Computed values

optB88-vdW//rev-vdW-DF2 gives the reaction TaHCp2(NH)* → TaHCp2* + NH* on N-terminated ε-TaN(10-11) (remark: this method puts whole depositions too far uphill; an adsorbate's ring lies on the surface, and has nearly left its metal) a reaction energy (each species adsorbed separately) of -0.43 eV.
RPBE//rev-vdW-DF2 gives the reaction Ir(hfac)(CO)2* + H* → Ir(CO)2* + Hhfac* on Ir(100) (Hhfac: hexafluoroacetylacetone (enol), hfac: hexafluoroacetylacetonate) (remark: this method puts whole depositions too far uphill) a reaction energy (each species adsorbed separately) of -0.65 eV.
r²SCAN+rVV10 gives the reaction Ga(CH3)2* + H* → GaCH3* + CH4(g) (elimination from an adsorbed fragment; the group's CH3 leaves with the other site's H) at neighbouring atoms of two dimers in one row (Ge-Ga(CH3)2 and Ge-H) on otherwise hydrogen-terminated Si(001)-2×1 surface (periodic cell with a 2.36 nm² cross section) (remark: not checked against measurements) a reaction energy (to the separated products) of 0.13 eV, a reaction energy (to the adsorbed products, before desorption) of -0.02 eV and a desorption energy of the gaseous product of 0.15 eV.
RPBE//rev-vdW-DF2 gives the reaction CHCHCCHCHCO* → CHCHCCHCH* + CO* on Rh(100) (remark: not checked against measurements) a reaction energy (each species adsorbed separately) of -0.83 eV.
optB88-vdW//rev-vdW-DF2 predicts that RuHF4* dissociation to RuF4* + H* on the RuAl(110) surface exposing both Al and Ru (remark: this method puts whole depositions too far uphill) has a reaction energy (each species adsorbed separately) of -0.85 eV.
RPBE//r²SCAN+rVV10 gives the reaction Si-H* + SiH2(NMe2)2 → Si-SiH2(NMe2)* + HNMe2 (ligand exchange on a hydrogen-ended surface) on Si(100)-2×1 fully terminated by H–Si–Si–H dimers (periodic cell with a 1.18 nm² cross section) (remark: not checked against measurements; the by-product is still bonded) a reaction energy (from the separated reactants to the adsorbed products, before desorption) of 1.30 eV.
optB88-vdW//rev-vdW-DF2 predicts that the reaction Al(CH3)* + H* → Al* + CH4* on Al/Cu-terminated θ-CuAl2(101) (remark: this method puts whole depositions too far uphill) has a reaction energy (each species adsorbed separately) of -0.07 eV.
HSE06-D3(BJ)//r²SCAN+rVV10 with a ωB97M-V cluster correction gives the etch step (*Ge)2(*GeCl)GeCl + F(g) → (*Ge)2GeClF + *GeCl• (F• breaking the Ge-Ge dimer bond) on Ge(100)-(2×1), with one Cl on each dimer atom (1.28 nm² cell) (remark: not checked against measurements) a reaction energy (from the separated reactants to the product) of -2.97 eV.
rev-vdW-DF2//r²SCAN+rVV10 predicts that the etch step (*N)3Si(OH) + H2O(g) → (*N)2Si(OH)2 + *NH (H2O breaking the Si-N back bond, with a neighbouring group of the surface as the proton's relay) on amorphous Si3N4 with 4.3 NH2 and 4.3 NH per nm² (at the Si that starts bonded to O at 1.65, N at 1.73, N at 1.78 and N at 1.79 Å, whose 1.73 Å bond breaks, 1.16 nm² cell) (remark: not checked against measurements; its edge-sharing tetrahedra may be unusually reactive; one patch of a glass that a learned potential made; one site of one small amorphous model; the surface is metastable, as it has a lower form) has a reaction energy (from the separated reactants to the product) of -0.24 eV.
RPBE//rev-vdW-DF2 predicts that *Pt(C2H5)F5 → *Pt(C2H4)F5 + *H over Pt(111) (remark: this method puts whole depositions too far uphill) has a reaction energy (each species adsorbed separately) of 0.36 eV.
RPBE//rev-vdW-DF2 gives the HfN(100) surface step HfNCl3(a) → HfCl3(a) + N(a) (Hf/N-terminated face) (remark: this method puts whole depositions too far uphill) a reaction energy (each species adsorbed separately) of 2.83 eV.
PBE0-D3(BJ) on r²SCAN+rVV10 geometries predicts that the reaction P-O + CH3OH → P-OCH3 + H-O of one molecule with one P-O bond in P-doped amorphous SiO2 (PSG) with eight Si atoms for every P atom (simulation cell Si32P4O74) (one site picked for a low-lying product, d(P–O) = 1.59 Å, ∠P–O–P = 132°, attacked P bound to 4 O, leaving O to 2 P) (remark: the same calculation in r2SCAN+rVV10 missed its lab check on reaction energies; the glass is a bond-switching model) has a reaction energy (from the free gas and the empty glass, negative if favourable) of -0.81 eV.
optB88-vdW//rev-vdW-DF2 predicts that the reaction Ru(Me-amd)2(CO)2* → Ru(Me-amd)(CO)2* + Me-amd* on Ru(10-15) precovered with 23.6 B per nm² (1.69 nm² cell, Me-amd: N,N'-dimethylacetamidinate) (remark: this method puts whole depositions too far uphill; the search may have missed a lower arrangement of the layer) has a reaction energy (each species adsorbed separately) of -4.09 eV.
r²SCAN+rVV10 gives the ligand transfer F* + SnCl2 → Cl* + SnFCl, which hands Cl to a top Hf atom (originally bonded to 5 F and 3 O) on fluorinated (-111) surface of monoclinic HfO2 with 18.3 F atoms per nm² (lateral cell area of 1.31 nm²) (remark: not checked against measurements; the product has a lower form; the starting site has a lower form; the surface is metastable, as it has a lower form) a reaction energy (from the separated reactants to the separated products) of 2.37 eV.
optB88-vdW//rev-vdW-DF2 gives the reaction C2H2* → 2 CH* on Al-terminated D023-ZrAl3(110) (remark: not checked against measurements) a reaction energy (each species adsorbed separately) of 0.02 eV.
RPBE//r²SCAN+rVV10 gives the reaction Mg-O-H* + SiMe3(NMe2) → Mg-O-SiMe3* + HNMe2 (next cycle's ligand exchange; following O-H* + MgCp2 → O-Mg(C5H5)* + CpH and then O-Mg(C5H5)* + H2O → O-Mg(OH)* + CpH; the grafted Mg is bonded to two O and one OH of the surface) on α-cristobalite SiO2(101) with 4.9 single silanols per nm² (1.63 nm² cell) (remark: not checked against measurements; other bonds change too; the reference surface relaxed to a lower form; the starting fragment isn't quite the equation's) a reaction energy (from the separated reactants to the separated products) of -0.64 eV, a reaction energy (from the separated reactants to the adsorbed products, before desorption) of -0.99 eV and a desorption energy of the gaseous product of 0.35 eV.
optB88-vdW//rev-vdW-DF2 gives formation of cyclo[C(CF3)CHC(CF3)OSiO]* and H* from cyclo[C(CF3)CHC(CF3)OSiHO]* on the Cu(111) facet (remark: not checked against measurements) a reaction energy (each species adsorbed separately) of 0.38 eV.
optB88-vdW//rev-vdW-DF2 gives the surface reaction CH3CH2OH* → CH3CHOH* + H* over Mo(110) in the presence of 2.3 adsorbed acac groups per nm² (1.75 nm² cell, acac: acetylacetonate) (remark: not checked against measurements; the layer has a lower arrangement that the search missed) a reaction energy (each species adsorbed separately) of 0.27 eV.
rev-vdW-DF2 predicts that the dissociation of adsorbed (CH3)3CN into adsorbed CH3C(CH2)(CH3)N and H on N-covered, Si-terminated tetragonal MoSi2(112) (7.3 N nm⁻²) (simulation cell of 1.24 nm² in the surface plane) (remark: not checked against measurements; the surface itself rearranges; an adsorbed state may be short-lived; the layer rearranges into a higher form than its reference, and a lower one may exist; the layer has a lower arrangement that the search missed; may include a further rebuilding of the surface) has a reaction energy (each species adsorbed separately) of -0.65 eV.
rev-vdW-DF2 predicts that the reaction Ni(CH3CH(CH3)NCHCHNC(CH3)CH3)(iPr-dad)* → Ni(iPr-dad)* + CH3CH(CH3)NCHCHNC(CH3)CH3* on Ni/Si-terminated NiSi(010) (axes b < a < c) (iPr-dad: 1,4-diisopropyl-1,4-diazabutadiene) (remark: this method puts whole depositions too far uphill; the surface itself rearranges) has a reaction energy (each species adsorbed separately) of -1.93 eV.
RPBE//rev-vdW-DF2 gives HCN* → CN* + H* on Si-terminated Mo3Si(110) with 17.7 Si/nm² preadsorbed (simulation cell of 1.35 nm² in the surface plane) (remark: not checked against measurements; the surface itself rearranges; the layer rearranges into a lower form than its reference; the search may have missed a lower arrangement of the layer) a reaction energy (each species adsorbed separately) of 0.69 eV.
ωB97M-V//r²SCAN+rVV10 predicts that the reaction SiH2(g) → SiH2* (addition to dangling bonds; one Si atom bonds to the bare site) at a bare C atom on otherwise H-covered diamond(001)-2×1 (a neighbouring C bears H, 1.01 nm² cell) (remark: not checked against measurements; a structure isn't fully relaxed) has a reaction energy (from the separated reactants to the product) of -2.88 eV.
r²SCAN on r²SCAN+rVV10 geometries predicts that the reaction Si-C + H2 → Si-H + H-C of one molecule with one Si-C bond in hydrogenated amorphous silicon carbon nitride (SiCN:H) with 21 at.% H (model composition Si46N32C26H28) (one representative site, d(Si–C) = 1.91 Å, attacked Si bound to 2 N + 2 C, leaving C to 1 H + 3 Si, ∠Si–C–X = 97°, 112°, 127°) (remark: the same calculation in r2SCAN+rVV10 missed its lab check on reaction energies; the glass is a bond-switching model; this glass's gap and easiest reactions may be those of defects) has a reaction energy (from the free gas and the empty glass, negative if favourable) of 1.79 eV.
rev-vdW-DF2 gives the reaction CNH* → NH* + C* on Al/Cu-terminated η2-CuAl(001) (axes b < c < a) (remark: not checked against measurements) a reaction energy (each species adsorbed separately) of -0.18 eV.